First-principles data

compound, space group, system, functional, remark, γ_surf [J/m^2]
Pb2SnSTe2 (11-20) surface, P3m1, 6.6 Å film, DFT (PBEsol), -, 0.4
TaRu2 (001) surface, I4_1/amd, 6.0 Å film, HSE06 hybrid DFT, doubtful: it includes the strain energy of another functional's geometry, 2.9
Fe2Pt (001) surface, I4_1/amd, 5.6 Å film, DFT (PBEsol), -, 2.2
ordered Mg0.5Zn0.5S (001) surface, Pnma, 6.9 Å film, DFT (PBEsol), -, 0.4
Hf5Te4, I4/m, "(110) surface, 15.0 Å film", N12, doubtful: it includes the strain energy of another functional's geometry, 0.6
Hf6ZrTi2 (10-10) surface, P6/mmm, 12.6 Å film, DFT (PBEsol), -, 2.2
Mg4AgCu (100) surface, I422, 9.7 Å film, HSE06 hybrid DFT, doubtful: it includes the strain energy of another functional's geometry, 1.0
CaLaAgTe3, P21/m, "(110) surface, 7.7 Å film", DFT-LDA, doubtful: it includes the strain energy of another functional's geometry, 0.6